Calculated properties

Formula, Space group, System, Functional, Remark, Result
Cr2CO, P-6m2, -, PBE, doubtful, N(E) within ~0.2 eV of E_F 0.792 states/eV per atom; average electron speed at the Fermi level 3.437 10⁵ m/s; G_Hill 148.1 GPa; modulus of elasticity (Hill average) 379.8 GPa; stiffness matrix element C11 491.7 GPa; stiffness matrix element C12 155.0 GPa
(001)-oriented Ta3Ge5Si surface, C2, 20.1 Å thin film, PBEsol, -, N(E) within ~0.2 eV of E_F 0.562 states/eV per atom
(11-20)-oriented Ru2N surface, R-3m, 4.1 Å thin film, WC, -, N(E) within ~0.2 eV of E_F 1.075 states/eV per atom
(110)-oriented rock salt cadmium selenide surface, -, 6.0 Å thin film, LDA, -, N(E) within ~0.2 eV of E_F 0.349 states/eV per atom
zirconium ditelluride, P-3m1, "sheet, 1-layer slab", PBE+D3(BJ), -, N(E) within ~0.2 eV of E_F 0.343 states/eV per atom
(110)-oriented Fe2PtNi surface, Pmmm, 4.3 Å thin film, PBE, -, N(E) within ~0.2 eV of E_F 1.105 states/eV per atom; spin polarization around the Fermi energy -65.27 %; maximum spin magnetic moment on a single atom 3.044 Bohr magnetons
face-centered tetragonal indium, -, -, LDA, -, N(E) within ~0.2 eV of E_F 0.480 states/eV per atom; average electron speed at the Fermi level 14.13 10⁵ m/s
Tc, -, "(0001) film, about 9 Å thick, with W for the outermost Tc", LDA, -, N(E) within ~0.2 eV of E_F 1.159 states/eV per atom
(11-20)-oriented VWN2 surface, P-6m2, 5.7 Å thin film, PBE, -, N(E) within ~0.2 eV of E_F 0.682 states/eV per atom
molybdenum diboride, -, "(11-20) film, ~11 Å thick", PBEsol, -, N(E) within ~0.2 eV of E_F 0.503 states/eV per atom
(11-20)-oriented WC-type niobium nitride surface, -, 8.9 Å thin film, PBEsol, -, N(E) within ~0.2 eV of E_F 0.558 states/eV per atom
Pd, Fm-3m, "(111) surface, 20.5 Å film", r2SCAN, -, N(E) within ~0.2 eV of E_F 2.060 states/eV per atom
rock-salt TiN, Fm-3m, "(001) surface, 10.5 Å film", PBE, -, N(E) within ~0.2 eV of E_F 0.414 states/eV per atom
Heusler ZrCu2Al, Fm-3m, -, PBEsol, -, N(E) within ~0.2 eV of E_F 0.310 states/eV per atom; average electron speed at the Fermi level 7.214 10⁵ m/s
vanadium disulfide, P-3m1, -, PBE, -, N(E) within ~0.2 eV of E_F 0.698 states/eV per atom; average electron speed at the Fermi level 3.316 10⁵ m/s
(111)-oriented niobium surface, -, 5.6 Å thin film, PBEsol, -, N(E) within ~0.2 eV of E_F 0.828 states/eV per atom
2H-niobium disulfide, -, "sheet, 4 monolayers", PBE+D2, -, N(E) within ~0.2 eV of E_F 0.854 states/eV per atom
(001)-oriented WMoSi4 surface, I41/amd, 11.7 Å thin film, PBEsol, -, N(E) within ~0.2 eV of E_F 0.402 states/eV per atom
Hf5C2N3, R-3m, "(100) surface, 5.6 Å film", PBE, -, N(E) within ~0.2 eV of E_F 0.533 states/eV per atom
GdTl3, Pm-3m, -, PBEsol, doubtful, N(E) within ~0.2 eV of E_F 0.491 states/eV per atom; spin polarization around the Fermi energy -17.42 %
(010)-oriented TiVSi2 surface, Cmmm, 8.4 Å thin film, PBEsol, -, N(E) within ~0.2 eV of E_F 0.792 states/eV per atom
yttrium monochloride, R-3m, -, rev-vdW-DF2, -, N(E) within ~0.2 eV of E_F 1.662 states/eV per atom; average electron speed at the Fermi level 0.918 10⁵ m/s
(100)-oriented MnFe5 surface, C2/m, 13.6 Å thin film, PBEsol, -, N(E) within ~0.2 eV of E_F 1.138 states/eV per atom; spin polarization around the Fermi energy 38.36 %; maximum spin magnetic moment on a single atom 2.442 Bohr magnetons
RuCoAl4, R-3m, -, PBEsol, -, N(E) within ~0.2 eV of E_F 0.513 states/eV per atom
(110)-oriented Fe2CoPd surface, P4/mmm, 7.6 Å thin film, PBEsol, -, N(E) within ~0.2 eV of E_F 0.904 states/eV per atom; maximum spin magnetic moment on a single atom 2.952 Bohr magnetons
(11-20)-oriented HfZrN2 surface, P-6m2, 9.4 Å thin film, PBEsol, -, N(E) within ~0.2 eV of E_F 0.510 states/eV per atom
Zr2CSi, Pmc21, -, PBEsol, -, N(E) within ~0.2 eV of E_F 0.246 states/eV per atom
Ti, P6/mmm, -, PBEsol, -, N(E) within ~0.2 eV of E_F 0.960 states/eV per atom; average electron speed at the Fermi level 2.349 10⁵ m/s
FeNi4, C2/m, -, optB88-vdW, -, N(E) within ~0.2 eV of E_F 1.253 states/eV per atom; spin polarization around the Fermi energy -73.46 %; maximum spin magnetic moment on a single atom 2.724 Bohr magnetons
(100)-oriented CeCo2Si2 surface, I4/mmm, 5.8 Å thin film, PBE, doubtful, N(E) within ~0.2 eV of E_F 1.888 states/eV per atom
(010)-oriented AuCuSn8 surface, C222, 17.4 Å thin film, r2SCAN, doubtful, N(E) within ~0.2 eV of E_F 0.452 states/eV per atom
lanthanum aluminum germanide, -, "(110) film, thickness ~8 Å, Ga replacing the outermost Al atoms", PBEsol, -, N(E) within ~0.2 eV of E_F 0.471 states/eV per atom